Simulation summary

PBE gives tetragonal HfZrO₄ (hafnium zirconate) (No. 115) (+1.12% shear, axes [110] and [001]) an electron effective mass of 0.91 m_0.
SCAN gives rhombohedral Al1 Bi2 Fe1 O6 (No. 146) (+2.25% shear, axes [11̄00] and [0001]) a maximum site-projected spin moment of 4.105 μB.
PBEsol gives MgMnOSe (Pm) a net magnetization of 0.0 μB per atom.
PBEsol gives trigonal Ga1 In3 N4 (No. 156) (+3.6% biaxial strain parallel to (101̄0), zero out-of-plane strain) a strain energy of 35.44 meV atom⁻¹ and an average in-plane stress (σ_xx + σ_yy)/2 (tensile > 0) of 10.29 GPa.